With GGA-PBEsol, we obtain for Cd2MgS2Te [I-4m2] a minimum optical phonon frequency ω_min at the Γ point (imaginary modes negative) of 41.90 cm⁻¹. With SevenNet-0 (machine-learned potential), we obtain for Pt8Zr [I4/mmm, No. 139] an E_form of -0.47 eV atom⁻¹. Calculations on β-aluminum titanate with HSE yield a calculated band-gap energy of 4.75 eV. Calculations on Ge7S5SeTe [R3m, No. 160] with GGA-PBEsol yield a cell volume per atom of 20.6 Å3/atom. With r²SCAN, we obtain for B2AsP [P3m1] (1 + 1 superlattice) an average κL at 300 K of 342.8 W/mK, a κ_lat ⊥ c at 300 K of 402.3 W/mK, a lattice thermal conductivity in the c direction at 300 K of 223.7 W/mK and a κl,avg (300 K, no isotope scattering) of 363.9 W/mK. Calculations on Ag2BrICl2 [P1, No. 1] with HSE06+D3(BJ) yield an average DOS within approximately ±0.4 eV of the Fermi level of 0.300 states/eV per atom. Calculations on PbSn4Si3 [R3m, No. 160] with HISS yield a minimum optical phonon frequency ω_min at the Γ point (imaginary modes negative) of 34.69 cm⁻¹. With optB88-vdW, we obtain for LiInS2 [I4/mcm] an E_form of -0.94 eV atom⁻¹. With LDA, we obtain for InAl2P2Sb [I-4m2] a cell volume per atom of 24.1 Å3/atom. With PET-OMat-S (machine-learned potential), we obtain for ScAsS3 [R3c, No. 161] a minimum optical phonon frequency ω_min at the Γ point (imaginary modes negative) of 70.57 cm⁻¹. Calculations on AlAg2Y3 [P-3m1, No. 164] with HSE yield an average DOS within approximately ±0.2 eV of the Fermi level of 0.580 states/eV per atom. Calculations on C2BrNO [P-1] (at 1.5 GPa) with HSE06+D3 (remark: without LO-TO splitting) yield a highest phonon wavenumber at q = 0 (without LO–TO splitting) of 2387 cm⁻¹. With PET-MAD-S 1.6 (machine-learned potential), we obtain for HgSiF6 [R-3] an elastic stiffness constant C44 of 20.37 GPa, a Poisson's ratio (Voigt–Reuss–Hill average) of 0.321, a longitudinal wave speed cL in a polycrystal of 2.880 km s⁻¹, an isotropic aggregate VS of 1.479 km s⁻¹ and a ΘD (elastic) of 212.4 K. Calculations on Cr3Si-type PtNb3 with GGA-PBEsol yield a Poisson's ratio (Voigt–Reuss–Hill average) of 0.325, a longitudinal wave speed cL in a polycrystal of 5.428 km s⁻¹, an isotropic aggregate VS of 2.767 km s⁻¹ and a ΘD (elastic) of 359.9 K. Calculations on NiCo4Sc5 [P4/mmm, No. 123] (uniaxially strained by +2.4% along [100]) with HSE yield a σ (uniaxial, tension positive) of 3.446 GPa. With revM11, we obtain for InCuSTe [I212121, No. 24] a calculated band-gap energy of 5.14 eV.